Ta2CrAg (P4/mmm) by hybrid DFT (HSE06) (remark: doubtful: it includes the strain energy of another functional's geometry) → E_form 0.42 eV per atom
Ag3AuIn5Sn3 (Cm) by DFT (r2SCAN) → E_form -0.06 eV per atom
Hg4CdSe4Te (Imm2) by DFT (r2SCAN) → E_form -0.31 eV per atom
MoSn2SSe5 (P3m1) by BEEF-vdW (remark: doubtful: it includes the strain energy of another functional's geometry) → E_form -0.27 eV per atom
VSn2S4Se2 (C2/m) by r2SCAN+rVV10 (remark: doubtful: it includes the strain energy of another functional's geometry) → E_form -0.59 eV per atom
V10Cr (C2/m) by hybrid DFT (HSE06) (remark: doubtful: it relaxed to a cell whose proportions differ from the given one's by over 8%) → E_form 0.06 eV per atom
Co4AgAl5 (P4/mmm) by MS-B86bl (remark: doubtful: it includes the strain energy of another functional's geometry) → E_form -0.53 eV per atom
Ti8MoWIr6 (I4/mmm) by MACE-MPA-0 (machine-learned potential) → E_form -0.69 eV per atom
K2GeI6 (I4/m) by DFT (r2SCAN) → E_form -1.00 eV per atom
In7GaP2As6 (Pmm2) by AM05 (remark: doubtful: it includes the strain energy of another functional's geometry) → E_form -0.24 eV per atom
Rb2TeAt6 (I4/m) by PET-MAD-S 1.6 (machine-learned potential) → E_form -0.97 eV per atom
ordered Hf2.5Ti1.5W3 (Pm) by DFT (PBEsol) → E_form 0.10 eV per atom